First-principles data

Mg17HgSi9 (P31m, No. 157)
functional: r2SCAN
E_f: -0.17 eV per atom

Na4BeN2 (R-3m, No. 166)
functional: r2SCAN
E_f: -0.25 eV per atom

Ba2LaAgHf4O12 (Pm, No. 6)
functional: r2SCAN
E_f: -3.41 eV per atom

CrAl4 (Im-3m, No. 229)
functional: r2SCAN
E_f: 0.06 eV per atom
lab value: CrAl4 (ε): formation enthalpy = -85.9 kJ/mol, or -0.178 eV/atom